First-principles data

Calculations on an O atom (bonded to 2 In, 1 Ga and 1 Zn; 3.16 Å from the defect) at an O vacancy holding one H (charge -1; as H on metal; the missing O was bonded to 2 In and 1 Zn; nearest metals Zn at 1.8 Å, In at 2.3 Å, In at 2.3 Å, Ga at 3.2 Å and Ga at 3.7 Å) in amorphous InGaZnO4 of low density (4.75 g/cm³) with DFT (r2SCAN) (remark: not checked against measurements; a learned potential made the glass; metals trap two of the electrons, and in HSE06 such forms are almost never as stable as charge +1; without the cell's charged background, about 0.2 eV higher per unit of positive charge; with the core hole its sign may differ) yield an O 1s XPS binding energy shift (initial-state approximation) referenced to the mean of all O sites in the defect-free film of 0.21 eV and an O 1s binding energy shift in the initial-state approximation, relative to the same atom without the defect of -0.06 eV. Calculations on an O atom (bonded to 4 In; to 4 In and 1 Zn without the defect; 2.82 Å from the defect) at an O vacancy holding one H (charge +1; as H on metal; the missing O was bonded to 2 In, 1 Ga and 1 Zn; nearest metals Zn at 2.0 Å, In at 2.1 Å, Ga at 2.3 Å, In at 2.5 Å and Zn at 3.2 Å) in amorphous multicomponent oxide with In, Ga and Zn cations in a mole ratio of 3:1:2 with DFT (r2SCAN) (remark: not checked against measurements; a learned potential made the glass; without the cell's charged background, about 0.2 eV higher per unit of positive charge; with the core hole its sign may differ) yield an O 1s XPS binding energy shift (initial-state approximation) referenced to the mean of all O sites in the defect-free film of -0.02 eV and an O 1s binding energy shift in the initial-state approximation, relative to the same atom without the defect of 0.32 eV. Calculations on an O atom (bonded to 1 In and 2 Ga; to 2 In and 2 Ga without the defect; 3.88 Å from the defect) at interstitial H (charge -1; as a hydroxyl; nearest metals Ga at 2.4 Å, Ga at 2.5 Å, Ga at 2.5 Å, Ga at 2.8 Å and In at 2.9 Å) in amorphous In-Ga-O with In:Ga = 1:1 with DFT (r2SCAN) (remark: not checked against measurements; a learned potential made the glass; it may ionize in a larger cell; metals trap two of the electrons, and in HSE06 such forms are almost never as stable as charge +1; includes a lasting rearrangement of the glass; without the cell's charged background, about 0.2 eV higher per unit of positive charge; with the core hole its sign may differ) yield an O 1s XPS binding energy shift (initial-state approximation) referenced to the mean of all O sites in the defect-free film of -0.29 eV and an O 1s binding energy shift in the initial-state approximation, relative to the same atom without the defect of -0.22 eV. With DFT (r2SCAN), we obtain for an O atom (bonded to 3 In; 3.61 Å from the defect) at an O vacancy (charge +2; the missing O was bonded to 4 In; nearest metals In at 2.3 Å, In at 2.3 Å, In at 2.3 Å, In at 2.5 Å and In at 3.3 Å) in amorphous In-Zn oxide (In:Zn = 1:1) (remark: not checked against measurements; a learned potential made the glass; the structure isn't a minimum in HSE06; includes a lasting rearrangement of the glass; without the cell's charged background, about 0.2 eV higher per unit of positive charge; with the core hole its sign may differ) an O 1s XPS binding energy shift (initial-state approximation) referenced to the mean of all O sites in the defect-free film of -0.64 eV and an O 1s binding energy shift in the initial-state approximation, relative to the same atom without the defect of -0.39 eV. With DFT (r2SCAN), we obtain for an O atom (bonded to 1 In, 1 Ga and 1 Zn; 3.38 Å from the defect) at interstitial H (charge -1; as H on metal; nearest metals In at 1.9 Å, In at 2.0 Å, Ga at 2.8 Å, Ga at 3.0 Å and In at 3.5 Å) in amorphous multicomponent oxide with In, Ga and Zn cations in a mole ratio of 3:2:1 (remark: not checked against measurements; a learned potential made the glass; the structure isn't a minimum in HSE06; usually not the lowest form at this charge; without the cell's charged background, about 0.2 eV higher per unit of positive charge; with the core hole its sign may differ) an O 1s XPS binding energy shift (initial-state approximation) referenced to the mean of all O sites in the defect-free film of -0.41 eV and an O 1s binding energy shift in the initial-state approximation, relative to the same atom without the defect of 0.00 eV. Calculations on an O atom (bonded to 2 In and 1 Ga; 3.49 Å from the defect) at interstitial H (charge -1; as H on metal; nearest metals In at 1.7 Å, In at 3.1 Å, In at 3.2 Å, Ga at 3.4 Å and Ga at 3.5 Å) in amorphous multicomponent oxide with In, Ga and Zn cations in a mole ratio of 2:2:1 with DFT (r2SCAN) (remark: not checked against measurements; a learned potential made the glass; usually not the lowest form at this charge; includes a lasting rearrangement of the glass; without the cell's charged background, about 0.2 eV higher per unit of positive charge; with the core hole its sign may differ) yield an O 1s XPS binding energy shift (initial-state approximation) referenced to the mean of all O sites in the defect-free film of -0.10 eV and an O 1s binding energy shift in the initial-state approximation, relative to the same atom without the defect of -0.10 eV. Calculations on an O atom (bonded to 2 In and 2 Zn; to 1 In and 3 Zn without the defect; 3.72 Å from the defect) at an O vacancy holding one H (charge +1; as H on metal; the missing O was bonded to 1 In, 1 Ga and 1 Zn; nearest metals Zn at 1.7 Å, In at 2.1 Å, Ga at 2.5 Å, Ga at 3.0 Å and Zn at 3.6 Å) in amorphous multicomponent oxide with In, Ga and Zn cations in a mole ratio of 2:1:1 with DFT (r2SCAN) (remark: not checked against measurements; a learned potential made the glass; includes a lasting rearrangement of the glass; without the cell's charged background, about 0.2 eV higher per unit of positive charge; with the core hole its sign may differ) yield an O 1s XPS binding energy shift (initial-state approximation) referenced to the mean of all O sites in the defect-free film of 0.22 eV and an O 1s binding energy shift in the initial-state approximation, relative to the same atom without the defect of 0.19 eV. With DFT (r2SCAN), we obtain for an O atom (bonded to 1 Ga and 2 Zn; 3.25 Å from the defect) at an O vacancy (charge 0; the missing O was bonded to 1 In and 2 Zn; nearest metals Zn at 1.6 Å, Zn at 1.7 Å, In at 1.9 Å, Zn at 3.0 Å and Zn at 3.0 Å) in amorphous multicomponent oxide with In, Ga and Zn cations in a mole ratio of 1:3:6 (remark: not checked against measurements; a learned potential made the glass; with the core hole its sign may differ) an O 1s XPS binding energy shift (initial-state approximation) referenced to the mean of all O sites in the defect-free film of -0.17 eV and an O 1s binding energy shift in the initial-state approximation, relative to the same atom without the defect of 0.09 eV. With DFT (r2SCAN), we obtain for an O atom (bonded to 2 In and 1 Ga; 2.56 Å from the defect) at an O vacancy holding one H (charge +1; as H on metal; the missing O was bonded to 3 In; nearest metals In at 2.0 Å, In at 2.3 Å, In at 2.4 Å, In at 3.1 Å and In at 3.6 Å) in amorphous multicomponent oxide with In, Ga and Zn cations in a mole ratio of 10:1:1 (remark: not checked against measurements; a learned potential made the glass; without the cell's charged background, about 0.2 eV higher per unit of positive charge; with the core hole its sign may differ) an O 1s XPS binding energy shift (initial-state approximation) referenced to the mean of all O sites in the defect-free film of 0.45 eV and an O 1s binding energy shift in the initial-state approximation, relative to the same atom without the defect of 0.28 eV. Calculations on an O atom (bonded to 3 Ga; 2.99 Å from the defect) at an O vacancy (charge +2; the missing O was bonded to 3 Ga; nearest metals Ga at 2.1 Å, Ga at 2.1 Å, Ga at 2.3 Å, Ga at 2.7 Å and Ga at 3.1 Å) in Ga₂O₃ with an amorphous structure with DFT (r2SCAN) (remark: not checked against measurements; a learned potential made the glass; without the cell's charged background, about 0.2 eV higher per unit of positive charge; with the core hole its sign may differ) yield an O 1s XPS binding energy shift (initial-state approximation) referenced to the mean of all O sites in the defect-free film of -0.23 eV and an O 1s binding energy shift in the initial-state approximation, relative to the same atom without the defect of 0.12 eV. With DFT (r2SCAN), we obtain for an O atom (bonded to 1 In and 3 Ga; 3.87 Å from the defect) at an O vacancy (charge +2; the missing O was bonded to 3 Ga; nearest metals Ga at 2.0 Å, Ga at 2.1 Å, Ga at 2.2 Å, Ga at 2.9 Å and Ga at 3.5 Å) in amorphous In-Ga-Zn oxide (In:Ga:Zn = 1:4:1) (remark: not checked against measurements; a learned potential made the glass; includes a lasting rearrangement of the glass; without the cell's charged background, about 0.2 eV higher per unit of positive charge; with the core hole its sign may differ) an O 1s XPS binding energy shift (initial-state approximation) referenced to the mean of all O sites in the defect-free film of 0.39 eV and an O 1s binding energy shift in the initial-state approximation, relative to the same atom without the defect of 0.28 eV. With DFT (r2SCAN), we obtain for an O atom (bonded to 4 In; 3.70 Å from the defect) at interstitial H (charge +1; as a hydroxyl; nearest metals In at 2.6 Å, In at 2.6 Å, In at 2.9 Å, In at 3.0 Å and In at 3.2 Å) in amorphous In2O3 (remark: not checked against measurements; a learned potential made the glass; without the cell's charged background, about 0.2 eV higher per unit of positive charge; with the core hole its sign may differ) an O 1s XPS binding energy shift (initial-state approximation) referenced to the mean of all O sites in the defect-free film of 0.40 eV and an O 1s binding energy shift in the initial-state approximation, relative to the same atom without the defect of 0.15 eV. With DFT (r2SCAN), we obtain for an O atom (bonded to 1 In and 2 Ga; 3.29 Å from the defect) at interstitial H (charge +1; as a hydroxyl; nearest metals In at 2.5 Å, Zn at 2.5 Å, Zn at 2.5 Å, Ga at 2.9 Å and In at 3.2 Å) in amorphous In-Ga-Zn oxide (In:Ga:Zn = 1:1:2) (remark: not checked against measurements; a learned potential made the glass; without the cell's charged background, about 0.2 eV higher per unit of positive charge; with the core hole its sign may differ) an O 1s XPS binding energy shift (initial-state approximation) referenced to the mean of all O sites in the defect-free film of 0.46 eV and an O 1s binding energy shift in the initial-state approximation, relative to the same atom without the defect of -0.01 eV. With DFT (r2SCAN), we obtain for an O atom (bonded to 1 Ga and 3 Zn; 3.09 Å from the defect) at an O vacancy (charge +2; the missing O was bonded to 4 Zn; nearest metals Zn at 1.9 Å, Zn at 2.4 Å, Zn at 2.7 Å, Zn at 2.8 Å and Ga at 3.1 Å) in amorphous Ga-Zn-O with Ga:Zn = 1:5 (remark: not checked against measurements; a learned potential made the glass; includes a lasting rearrangement of the glass; without the cell's charged background, about 0.2 eV higher per unit of positive charge; with the core hole its sign may differ) an O 1s XPS binding energy shift (initial-state approximation) referenced to the mean of all O sites in the defect-free film of 0.62 eV and an O 1s binding energy shift in the initial-state approximation, relative to the same atom without the defect of 0.17 eV. Calculations on an O atom (bonded to 2 In and 2 Zn; 3.47 Å from the defect) at interstitial H (charge -1; as H on metal; nearest metals Zn at 1.7 Å, Zn at 1.8 Å, In at 2.6 Å, In at 2.9 Å and Ga at 3.0 Å) in amorphous multicomponent oxide with In, Ga and Zn cations in a mole ratio of 5:1:6 with DFT (r2SCAN) (remark: not checked against measurements; a learned potential made the glass; usually not the lowest form at this charge; without the cell's charged background, about 0.2 eV higher per unit of positive charge; with the core hole its sign may differ) yield an O 1s XPS binding energy shift (initial-state approximation) referenced to the mean of all O sites in the defect-free film of 0.04 eV and an O 1s binding energy shift in the initial-state approximation, relative to the same atom without the defect of 0.15 eV. With DFT (r2SCAN), we obtain for an O atom (bonded to 1 In and 2 Ga; 3.19 Å from the defect) at interstitial H (charge -1; as a hydroxyl; nearest metals Zn at 2.6 Å, In at 2.6 Å, In at 2.7 Å, Ga at 3.0 Å and Ga at 3.1 Å) in amorphous multicomponent oxide with In, Ga and Zn cations in a mole ratio of 1:3:2 (remark: not checked against measurements; a learned potential made the glass; metals trap two of the electrons, and in HSE06 such forms are almost never as stable as charge +1; without the cell's charged background, about 0.2 eV higher per unit of positive charge; with the core hole its sign may differ) an O 1s XPS binding energy shift (initial-state approximation) referenced to the mean of all O sites in the defect-free film of 0.77 eV and an O 1s binding energy shift in the initial-state approximation, relative to the same atom without the defect of -0.06 eV. With DFT (r2SCAN), we obtain for an O atom (bonded to 5 Zn; to 4 Zn without the defect; 2.84 Å from the defect) at interstitial H (charge -1; as H on metal; nearest metals Zn at 1.7 Å, Zn at 1.7 Å, Zn at 2.6 Å, Zn at 2.6 Å and Zn at 2.7 Å) in amorphous In-Zn-O with In:Zn = 1:3 (remark: not checked against measurements; a learned potential made the glass; usually not the lowest form at this charge; without the cell's charged background, about 0.2 eV higher per unit of positive charge; with the core hole its sign may differ) an O 1s XPS binding energy shift (initial-state approximation) referenced to the mean of all O sites in the defect-free film of -0.10 eV and an O 1s binding energy shift in the initial-state approximation, relative to the same atom without the defect of -0.12 eV. Calculations on an O atom (bonded to 1 In and 2 Ga; 2.78 Å from the defect) at interstitial H (charge +1; as a hydroxyl; nearest metals Zn at 2.3 Å, Ga at 2.5 Å, In at 2.7 Å, Zn at 2.8 Å and Ga at 3.0 Å) in amorphous multicomponent oxide with In, Ga and Zn cations in a mole ratio of 1:2:1 with DFT (r2SCAN) (remark: not checked against measurements; a learned potential made the glass; includes a lasting rearrangement of the glass; without the cell's charged background, about 0.2 eV higher per unit of positive charge; with the core hole its sign may differ) yield an O 1s XPS binding energy shift (initial-state approximation) referenced to the mean of all O sites in the defect-free film of 0.37 eV and an O 1s binding energy shift in the initial-state approximation, relative to the same atom without the defect of -0.06 eV. Calculations on an O atom (neighbours Ga at 1.82 Å (which has 4 O), Zn at 2.01 Å (4 O), In at 2.08 Å (4 O); 2.77 Å from the defect) at an O vacancy (charge +2; the missing O was bonded to 1 Ga and 3 Zn; nearest metals Ga at 2.1 Å, Zn at 2.2 Å, Zn at 2.3 Å, Zn at 2.7 Å and Zn at 3.2 Å) in amorphous multicomponent oxide with In, Ga and Zn cations in a mole ratio of 2:1:2 with DFT (r2SCAN) (remark: not checked against measurements; a learned potential made the glass; includes a lasting rearrangement of the glass; without the cell's charged background, about 0.2 eV higher per unit of positive charge; with the core hole its sign may differ) yield an O 1s XPS binding energy shift (initial-state approximation) referenced to the mean of all O sites in the defect-free film of 0.59 eV and an O 1s binding energy shift in the initial-state approximation, relative to the same atom without the defect of 0.67 eV. Calculations on an O atom (neighbours Ga at 1.86 Å (which has 4 O), Ga at 1.90 Å (5 O), In at 2.28 Å (6 O), In at 2.45 Å (6 O)) in amorphous In-Ga-O with In:Ga = 2:1 (pristine, quenched model 2) with DFT (r2SCAN) (remark: not checked against measurements; a learned potential made the glass) yield an O 1s XPS binding energy shift (initial-state approximation) referenced to the mean of all O sites in the defect-free film of 0.24 eV. With DFT (r2SCAN), we obtain for an O atom (neighbours Ga at 1.88 Å (which has 5 O), In at 2.03 Å (5 O), In at 2.15 Å (6 O); 2.77 Å from the defect) at interstitial H (charge -1; as H on metal; nearest metals Zn at 1.8 Å, In at 1.8 Å, In at 2.8 Å, Ga at 2.9 Å and In at 3.0 Å) in amorphous In-Ga-Zn oxide (In:Ga:Zn = 4:1:1) (remark: not checked against measurements; a learned potential made the glass; usually not the lowest form at this charge; without the cell's charged background, about 0.2 eV higher per unit of positive charge; with the core hole its sign may differ) an O 1s XPS binding energy shift (initial-state approximation) referenced to the mean of all O sites in the defect-free film of -0.23 eV and an O 1s binding energy shift in the initial-state approximation, relative to the same atom without the defect of -0.51 eV. Calculations on an O atom (bonded to 3 In; 3.99 Å from the defect) at interstitial H (charge +1; as a hydroxyl; nearest metals Zn at 2.4 Å, In at 2.5 Å, Zn at 2.6 Å, In at 2.7 Å and Ga at 3.0 Å) in amorphous multicomponent oxide with In, Ga and Zn cations in a mole ratio of 4:2:3 with DFT (r2SCAN) (remark: not checked against measurements; a learned potential made the glass; without the cell's charged background, about 0.2 eV higher per unit of positive charge; with the core hole its sign may differ) yield an O 1s XPS binding energy shift (initial-state approximation) referenced to the mean of all O sites in the defect-free film of 0.01 eV and an O 1s binding energy shift in the initial-state approximation, relative to the same atom without the defect of 0.08 eV. With DFT (r2SCAN), we obtain for an O atom (bonded to 1 In and 3 Zn; 3.27 Å from the defect) at an O vacancy holding one H (charge +1; as H on metal; the missing O was bonded to 2 In and 2 Zn; nearest metals Zn at 1.9 Å, In at 2.1 Å, In at 2.3 Å, Zn at 2.9 Å and Zn at 3.5 Å) in amorphous In-Zn oxide (In:Zn = 1:2) (remark: not checked against measurements; a learned potential made the glass; without the cell's charged background, about 0.2 eV higher per unit of positive charge; with the core hole its sign may differ) an O 1s XPS binding energy shift (initial-state approximation) referenced to the mean of all O sites in the defect-free film of 0.18 eV and an O 1s binding energy shift in the initial-state approximation, relative to the same atom without the defect of 0.09 eV. With DFT (r2SCAN), we obtain for an O atom (bonded to 3 Ga; 2.88 Å from the defect) at an O vacancy holding one H (charge +1; as H on metal; the missing O was bonded to 3 Ga; nearest metals Ga at 1.8 Å, Ga at 2.0 Å, Ga at 2.3 Å, Ga at 3.3 Å and Zn at 3.4 Å) in amorphous Ga-Zn oxide (Ga:Zn = 2:1) (remark: not checked against measurements; a learned potential made the glass; without the cell's charged background, about 0.2 eV higher per unit of positive charge; with the core hole its sign may differ) an O 1s XPS binding energy shift (initial-state approximation) referenced to the mean of all O sites in the defect-free film of 1.14 eV and an O 1s binding energy shift in the initial-state approximation, relative to the same atom without the defect of 0.21 eV.